With PET-OMat-S (machine-learned potential), we obtain for Ta4VN5 [P-6m2] a bulk modulus of 331 GPa. Calculations on berlinite-type GaPO4 (-1.2% equibiaxial strain in (0001)) with LDA (remark: doubtful) yield a hole mass (harmonic mean over directions) of 8.117 m_e. With PET-MAD-S 1.6 (machine-learned potential), we obtain for Si7C4Ge3 [R3m] (remark: without LO-TO splitting) a highest zone-center phonon of 816 cm-1. With r²SCAN, we obtain for ScGa2BN4 [P3m1] a calculated band gap of 2.48 eV. With GGA-PBE, we obtain for GaAlPSb [R3m] a lowest optical phonon at the zone centre (negative if imaginary) of 70.97 cm⁻¹. Calculations on LaLuO3 [R-3c] (12 GPa) with GGA-PBEsol yield an electron effective mass of 0.71 m_e. Calculations on AlIn3O6 [R-3] with MACE-MPA-0 (machine-learned potential) yield a volume of 12.1 Å³/atom. Calculations on Fe2Co4PbSi [R-3m] with r²SCAN+rVV10 yield a magnetic moment of 1.43 μB/atom.